Nb3Ru4Ga (R-3m)
functional: r2SCAN
density of states at the Fermi energy: 0.72 per eV per atom

Ti6GaC (R-3)
functional: r2SCAN
density of states at the Fermi energy: 0.65 per eV per atom

Hf2SnC MAX phase
functional: r2SCAN
density of states at the Fermi energy: 0.37 per eV per atom

La2Pd6P (R-3m)
functional: r2SCAN
density of states at the Fermi energy: 0.56 per eV per atom